Simulation summary

In segregated to the coincidence interface between Mo(110) and Si-terminated 3C-SiC(111), interfacial solute density of one atom per 0.84 nm², 6:5 surface cells in coincidence at 19.5°, SiC side strained by 2.3% and 0.2% / DFT-PBEsol (remark: not checked against measurements; an idealized interface, with no sites tried inside the SiC) / segregation energy from a substitutional site in bulk Mo (negative if bound) (most stable site): -0.10 eV
Zr at the Σ3 (111)[1-10] symmetric tilt grain boundary in bcc Mo, substituting for Mo 2.9 Å from the boundary plane, one solute atom per 0.69 nm² / DFT-r2SCAN (remark: this method missed its lab check) / segregation energy from a substitutional site in bulk Mo (negative if bound): 0.12 eV
gallium segregated at the Mo(110)∥TiN(001) coincidence interface, substituting for Mo 3.2 Å from the interface plane, one solute atom per 0.84 nm², matched at 12:10 surface cells, rotated by 26.2°, TiN strained by -1.9% and -4.1% / DFT-r2SCAN (remark: not checked against measurements; an idealized interface, with no sites tried inside the TiN) / segregation energy from a substitutional site in bulk Mo (negative if bound): -0.18 eV
interfacial S in the Mo(110)/Ta-TaN(0001) coincidence interface (Ta-terminated TaN, WC structure type), substituting for Mo 0.9 Å from the interface plane, one solute atom per 1.05 nm², matched at 15:14 surface cells, rotated by 0.4°, TaN strained by 1.4% and -0.7% / DFT-r2SCAN (remark: not checked against measurements; an idealized interface, with no sites tried inside the TaN) / segregation energy from a substitutional site in bulk Mo (negative if bound): -0.79 eV
Cu at the Mo(110)/Ti(0001) coincidence interface, interfacial solute density of one atom per 1.05 nm², 15:14 surface cells in coincidence at 0.4°, titanium layer strained by 1.4% and -0.6% / DFT-r2SCAN (remark: not checked against measurements; an idealized interface, with no sites tried inside the Ti; the partner has distorted; may depend strongly on the coverage) / segregation energy from a substitutional site in bulk Mo (negative if bound) (most stable site): -1.48 eV
Ag at the Mo(110)/Ru(0001) coincidence interface, interfacial solute density of one atom per 1.05 nm², 15:16 surface cells in coincidence at 24.7°, ruthenium layer strained by 3% and 0.9% / DFT-r2SCAN (remark: not checked against measurements; an idealized interface, with no sites tried inside the Ru) / segregation energy from a substitutional site in bulk Mo (negative if bound) (most stable site): -0.68 eV